We ran mBEEF on Cr substituting for Ta (Cr(Ta)) in cubic KTO (dopant: Cr, 12.5%) and found that its net μ_spin per cell is 1 μB and its largest local spin magnetic moment μ_spin is 1.066 μB. We ran r2SCAN+D3(BJ)-ATM on Re substituting for Sr (Re(Sr)) in tetragonal strontium orthostannate in P42/ncm, tetragonal (1 in every 8 substituted) and found that its net μ_spin per cell is 3 μB. We ran WC on C substituting for N (C(N)) (site 6 of 6) in triclinic BaWN3 in P1, triclinic (dopant: C, 16.7%) (remark: doubtful: the moment doesn't fit the electron count, so bands are partly filled on this k-mesh) and found that its net μ_spin per cell is 0.781 μB and its largest local spin magnetic moment μ_spin is 0.199 μB. When N substituting for O (N(O)) (next to 2 Ge and 1 Hf) in orthorhombic HfSnGe2O8 in Cmmm, orthorhombic (1 in every 32 substituted) is calculated with DFT (PBEsol), the net μ_spin per cell is 1 μB and the largest local spin magnetic moment μ_spin is 0.677 μB.